Computed values

crystal, symmetry, system, method, remark, result
Ga2O3 (amorphous), -, "Ga atom (bonded to 5 O at 1.89 to 2.08 Å), defect-free, quenched sample 5", LAK on r2SCAN geometries, such values missed their lab check; a learned potential made the glass, gallium-71 quadrupolar coupling C_Q -16.8 MHz
H out-diffusion at the Mo(111) surface, -, "the most weakly bound atom of an adsorbed layer of 15.5 H atoms/nm² (8 per cell), with the others left on the surface, from its most stable site up to 2.15 Å deep to that on the surface", rev-vdW-DF2, not checked against measurements; a lower route may have been missed, overall ΔE‡ (no ZPE correction) 0.16 eV
sapphire (alumina), -, "Al-site W, net spin 0 μB at charge +3 and 1 μB at charge +2", DFT (r2SCAN), a lower state was found; such values missed their lab check, photoluminescence linewidth at 0 K for recombination of a conduction-band electron with the defect in charge state +3 0.71 eV
antiparallel bilayer of GaSe-type AlSe on PtSe2 in AbC AccA stacking, -, "sites lettered from the bottom, anions in capitals, strained to a common lattice", DFT-LDA, not checked against measurements, interlayer spacing d (between the facing atomic planes) 2.945 Å; ΔV (top vacuum − bottom vacuum) 312.3 mV; rigid-layer shear mode frequency 17.9 cm^-1; layer-breathing phonon frequency with the layers treated as rigid 27.7 cm^-1
monoclinic zirconia, P21/c, "O-site N, on the O site with 3 Zr neighbours at a mean 2.09 Å, net spin 1 μB at charge 0 and 0 μB at charge -1, in a metastable form at charge -1", HISS, one charge is never the lowest (negative U); the host also self-traps holes; such values missed their lab check, "Eem^vert (h⁺ capture, initial q = -1) 1.47 eV; vertical absorption energy for exciting a valence band electron to the defect at charge 0 4.00 eV"
inverse spinel zinc orthostannate, P4122, "interstitial P atom, in the growth that favours it most, with chemical potentials relative to the elements of -1.92 eV for P", r2SCAN with HSE06 band edges, a lower state may be missing; not checked against measurements, formation energy at the VBM for charge state +1 2.78 eV
a-In–Ga–Zn–O with cation ratio In:Ga:Zn = 3:1:1, -, "O atom (of a hydroxyl; neighbours Ga at 2.07 Å (which has 5 O), Ga at 2.23 Å (6 O), In at 2.26 Å (6 O); H at 0.984 Å; 0.98 Å from the defect) at interstitial H (charge -1; as a hydroxyl; nearest metals Ga at 2.5 Å, In at 2.7 Å, Ga at 2.7 Å, In at 2.9 Å and Ga at 3.1 Å)", HSE06 ΔSCF on r2SCAN geometries, "a learned potential made the glass; it may ionize in a larger cell; metals trap two of the electrons, and in HSE06 such forms are almost never as stable as charge +1; includes a lasting rearrangement of the glass; without the cell's charged background, about 0.2 eV higher per unit of positive charge", O 1s BE shift vs. mean O BE of the defect-free film 1.26 eV
reaction Ti(N(CH3)2)3(Cp)* → Ti(CH3NCH2)(N(CH3)2)2(Cp)* + H* on Si-terminated C54-TiSi2(111) precovered with 17.6 Ti per nm², -, 1.82 nm² cell, rev-vdW-DF2, this method missed its lab check on clean surfaces' barriers; the program warned about an electronic state, transition-state energy referenced to the vapor-phase reactant -3.30 eV
gaseous Co(CO)(NO)(NMe3), -, name: carbonyl(nitrosyl)(trimethylamine)cobalt, G0W0@ωB97X-D3(BJ)//ωB97X-D3(BJ), not checked against measurements; spin-contaminated, "binding energy of occupied level 13, counted from the highest, with levels of like energy grouped 13.6 eV; binding energy of occupied level 14, counted from the highest, with levels of like energy grouped 13.8 eV; binding energy of occupied level 15, counted from the highest, with levels of like energy grouped 14.0 eV; binding energy of occupied level 16, counted from the highest, with levels of like energy grouped 14.3 eV; binding energy of occupied level 17, counted from the highest, with levels of like energy grouped 14.6 eV; binding energy of occupied level 18, counted from the highest, with levels of like energy grouped 14.8 eV"
GaN(10-10) (clean surface), -, "surface Ga atom (bonded to 4 N, and to Al of the adsorbate; 1.1 Å below the adsorbate-free surface's top heavy atom) beside reacted AlMe2(OiPr) (split into C4H10AlO (on Ga and N) and CH3 (on Ga)), coverage 1.01 per nm²", HSE06 ΔSCF on r2SCAN+rVV10 geometries, "its lab check passed, but had no case like this; its calibration, in a metal, may not carry over; other products may be lower", binding energy Eb of the gallium 2p3/2 level with respect to the vacuum level of the surface without adsorbates (calibrated to one measured line) 1121.71 eV
a-Al2O3 on a-InGaZnO4, -, "O atom (bonded to 1 Ga at 1.84 Å, 1 Zn at 1.98 Å and 1 In at 2.04 Å; 2.6 Å from the defect's centre; 6.4 Å into the amorphous InGaZnO4 from the other interface) at an O vacancy with added F (charge +1; 6.3 Å into the amorphous InGaZnO4 from the interface) in a stack", HSE06 ΔSCF, atoms' shifts narrowly missed their lab check; one small model of the interface, O 1s CLS vs. mean BE inside defect-free a-InGaZnO4 0.52 eV
bilayer of GaSe-type In2SSe (Se-In-In-S from the bottom) on GaSe-type In2SSe (S-In-In-Se from the bottom) midway between AbbA BaaB and AbbA CbbC stacking, -, "sites lettered from the bottom, anions in capitals", r2SCAN+rVV10, not checked against measurements, energy difference from the AbbA BaaB stacking 17.68 meV per unit cell; interlayer spacing d (between the facing atomic planes) 3.286 Å
alpha-cristobalite SiO2 (101) surface carrying 4.9 × 10¹⁴ single silanols/cm², -, "band of the antisymmetric Ru-C stretch of CH bonded to two C and Ru (one mode per cell) at the reacting site after the step O-H* + Ru(EtCp)(dmpd) → O-Ru(EtCp)* + Hdmpd (dmpd = 2,4-dimethylpentadienyl), 1.6 nm² cell", rev-vdW-DF2, the product may have lower forms, mean bond length ⟨r⟩ of the stretching bonds 2.104 Å
C on the N sublattice in amorphous HfO2/amorphous SiO2 between TiN(001) electrodes with 1.7 excess O per square nanometre, -, "in the electrode's outer plane at interface 1 (with the amorphous HfO2), at a site bonded to 5 Ti, 8.6×10¹³ per cm²", DFT (r2SCAN), one site in one model, "shortest bond length of the C atom, to Ti 2.050 Å; net Bader charge of the C atom -1.75 e"
bare Al(111), -, "ordered monolayer of the alcohol C4H10O (R-OH → RO* + ½ H2, R = butyl), 4.84 molecules per nm², 1 per cell", rev-vdW-DF2, not checked against measurements, Φ_bare 4.29 eV
the reaction NiCp(NO)* → Ni(Cp)* + NO* on Ni-terminated δ-Ni2Si(100) (axes b < a < c) precovered with 22.9 Ni per nm², -, 1.05 nm² cell, harmonic transition-state theory on optB88-vdW//rev-vdW-DF2, "the same calculation in rev-vdW-DF2 missed its lab check on clean surfaces' barriers; the barrier may be too high, as the path starts above the reactants' lowest state; the program warned about an electronic state; only an estimate, as no saddle converged; may be too fast, as any rise to the separated fragments isn't counted", log10 of the forward rate constant in s⁻¹ at 200 °C 9.3; log10 of the forward rate constant in s⁻¹ at 300 °C 10.0; log10 of the forward rate constant in s⁻¹ at 400 °C 10.5; log10 of the reactive sticking coefficient at 300 °C 0.0
Si0.5Ge0.5(100)-(2×1) with the dangling bond of every dimer atom saturated by one H, -, "C atom (in C2H6Ga; bonded to 3 H and Ga; one of 2 alike) of the adsorbed product of the step Si-H* + GaMe3 → Si-GaMe2* + CH4, coverage 0.82 per nm²", r2SCAN on r2SCAN+rVV10 geometries, one random arrangement of the alloy; the product may have lower forms, ground-state q_Bader(C) -0.41 e; atoms-in-molecules (AIM) charge on C with the core vacancy present and its charge counted -1.24 e; increase in the adsorbate's Bader electron population with the core hole (an overestimate of the charge transfer) 0.36
the aqueous cleavage of the Si-O bond of SiF3-OSiH3 (a cluster model of SiO2) by OH⁻, -, "4 further explicit waters, etchant at 1 mol/L, associative path", LC-ωPBE-D3(BJ)/SMD//B3LYP-D4, "this method missed its lab check; in ωB97M-V/SMD it lies below a neighboring minimum, so is no barrier from that side", free energy of the third transition state (2 hydrogen transfers) relative to the isolated reactants at 25 °C -20.2 kJ/mol; free energy of the H-transfer transition state TS4 relative to the isolated reactants at 25 °C -23.9 kJ/mol
zinc-blende InP, F-43m, "C on P's site next to a vacancy of P, charge 0, atom: P with 4 In at 2.53 to 2.59 Å, 4.2 Å from the defect", r2SCAN ΔSCF, "such values missed their lab check, which had only other elements; one k-point can split like atoms by about 0.3 eV", ΔBE(P 2p) vs. defect-free bulk 0.15 eV; P 2p initial-state CLS vs. defect-free bulk 0.19 eV; screening contribution to the P 2p binding-energy shift with respect to the pristine crystal -0.04 eV
a-In–Ga–Zn–O with cation ratio In:Ga:Zn = 5:1:6, -, "Zn atom (bonded to 3 O and 1 H; to 3 O without the defect; 2.17 Å from the defect) at interstitial H (charge -1; as H on metal; nearest metals Zn at 1.7 Å, In at 1.9 Å, Zn at 2.2 Å, Zn at 3.3 Å and Zn at 3.3 Å)", LAK on r2SCAN geometries, such values missed their lab check; a learned potential made the glass; usually not the lowest form at this charge, ⁶⁷Zn quadrupolar coupling constant C_Q 49.3 MHz
bixbyite indium oxide, Ia-3, "complex formed by In-site Ga and an In vacancy, in its lowest form at each charge", DD-r2SCAN, not checked against measurements, "lowest eigenvalue of the elastic dipole tensor in charge state -1, with the Fermi level at the VBM (positive for lattice expansion) -16.0 eV; middle of the three eigenvalues of the elastic dipole P, charge state q = -1, Fermi level pinned at the VBM, P > 0 for expansion -7.4 eV; most positive principal value of the elastic dipole tensor for charge state -1, Fermi level pinned at the VBM (positive for an expansive defect) -4.4 eV"
monoclinic HfO2, P21/c, "Ca on Hf's site next to a vacancy of O, in its lowest form at each charge", hybrid DFT (HSE06), the supercell may bias an open shell's anisotropy; not checked against measurements, "strain derivative of the defect formation energy, dE_f/dε, for biaxial tension in the (001) plane, q = -1, EF at the VBM -102 meV/%; formation energy change per unit tensile strain under [100] uniaxial stress, q = -1, EF at the valence band maximum -77 meV/%"
"GaF3(01-12), fivefold site", -, "ligand transfer F* + AlCl3 → Cl* + AlFCl2, which hands Cl to a top Ga atom (originally bonded to 5 F), 2.01 nm² cell", ωB97M-V//r2SCAN+rVV10, r2SCAN+rVV10 missed its lab check on barriers; no saddle was found; the ligand ends on another atom, E(TS) − E(adsorbed state) 2.01 eV
wurtzite aluminum nitride, P63mc, "complex formed by Al-site Zn and a N vacancy, net spin 0 μB at charge 0 and 1 μB at charge -1", DFT (r2SCAN), this method missed its lab check, acceptor ionization energy (0/-) 4.23 eV; acceptor level (0/-) below Ec 0.67 eV
parallel bilayer of CdCl2 on SnSe2 with its upper layer shifted 5/6 of the cell's long diagonal from AbC CaB stacking, -, "sites lettered from the bottom, anions in capitals, strained to a common lattice, AbC AbC is at 1/3", r2SCAN+rVV10, not checked against measurements, total energy referenced to the AbC AbC stacking order 39.63 meV per unit cell; interlayer spacing d (between the facing atomic planes) 3.521 Å; ΔV (top vacuum − bottom vacuum) 42.3 mV
elementary step HCOOH* → COOH* + H* on C2H5-covered Ru(0001) with 4.9 preadsorbed C2H5 per nm², -, 1.02 nm² cell, optB88-vdW//rev-vdW-DF2, "the same calculation in rev-vdW-DF2 missed its lab check on clean surfaces' barriers; the layer has a lower arrangement that the search missed; the search may have missed a lower arrangement of the layer; the barrier may be far too high, as the top wasn't joined to the reactant; no saddle, as the path falls straight to the products", "barrier along the proposed path, relative to the adsorbed reactant 0.34 eV; proposed-path E_max relative to infinitely separated product adsorbates 1.05 eV"
indium gallium zinc oxide, R3m, "In-site K, ordered model, charge -2", DFT (r2SCAN), -, off-center displacement of K 0.11 Å
a-In–Ga–Zn–O with cation ratio In:Ga:Zn = 2:1:1, -, "O atom (bonded to 3 In and 1 Ga; 2.57 Å from the defect) at an O vacancy holding two H (charge 0; as two H on metals; the missing O was bonded to 3 In; nearest metals In at 1.9 Å, In at 2.1 Å, In at 2.3 Å, In at 3.1 Å and Ga at 3.4 Å)", HSE06 on r2SCAN geometries, such values missed their lab check; a learned potential made the glass, ¹⁷O quadrupole coupling C_Q (eQV_zz/h) 2.19 MHz
bare Cu(111) slab, -, "surface Cu atom (bonded to 9 Cu, and to Si of the adsorbate; level with the adsorbate-free surface's top heavy atom; one of 2 alike) beside reacted SiH3(OH) (split into H3OSi (on Cu) and H (on Cu)), coverage 1.14 per nm²", r2SCAN+rVV10, other products may be lower, shortest Cu–Cu bond 2.48 Å; longest Cu–Cu bond 2.57 Å; surface–adsorbate Cu–Si bond length 2.47 Å
interstitial H in non-crystalline In-W oxide of metal ratio In:W = 14:1, -, mean over sites, HISS, "a learned potential made the glass; not checked against measurements; single trapped electrons weren't searched, and may be lower in hybrids", depth of the (+1/-1) level below the conduction band edge with only the hydride included in charge state -1 -0.79 eV
cubic scandium oxide, Ia-3, "complex formed by Sc-site Al and O-site F, charge +1, C1 symmetry, atom: the defect's F, with 3 Sc, 1 Al and 3 O as neighbours", DFT (r2SCAN), -, "largest principal self-force constant with all other atoms frozen 9.82 eV/Å²; middle eigenvalue of the on-site force-constant matrix with all other atoms held fixed 6.26 eV/Å²; on-site IFC (softest axis, other atoms fixed) 2.69 eV/Å²"
zirconium disilicide, Cmcm, "unsupported nanowire of diameter 0.59 nm with its axis along [001], made, 6 atoms per repeat, as Zr2Si4, 300 K, current along the wire", PBEsol on rescaled r2SCAN geometries, not checked against measurements, conductance in the ballistic limit 3.91 G₀; Sharvin conductance per unit area 1.12 ×10¹⁵ S/m²; ballistic conductance per area normalized to the bulk value 2.97; conductivity normalised by its bulk value at the same constant τ 2.30; majority-spin ballistic conductance fraction G_maj/(G_maj + G_min) 61 %